Computed values

When CsLuF4 (Cmcm) is calculated with r2SCAN meta-GGA, the ε∞ is 2.10.

We ran a learned potential, harmonic, on a structure that the potential relaxed and DFT didn't on Y4HgTe3 (Pm-3m) and found that its wavenumber of the lowest-lying q = 0 optical phonon computed with an ML potential (negative for an unstable mode) is 41 1/cm, its ML-potential frequency of the top Gamma-point phonon excluding the LO shift is 188 1/cm, its minimum phonon frequency over cell-doubling q-points with a machine-learned interatomic potential (negative values denote imaginary frequencies) is 34 1/cm, its frequency of the most unstable phonon mode with a machine-learned interatomic potential (negative, or 0 if all modes are stable) is 0 1/cm, its highest phonon frequency from a machine-learned interatomic potential is 188 1/cm and its MLIP-predicted mean phonon wavenumber is 117 1/cm.

When Na6CdTe4 (P-42m) is calculated with r2SCAN+rVV10, for one domain at 0 K, the unsigned longitudinal piezoelectric modulus d in the c direction is 0.0 pC/N.

We ran DD-r2SCANH with spin-orbit coupling on CaSn(BO3)2 (R-3) and found that its computed energy band gap is 7.78 eV.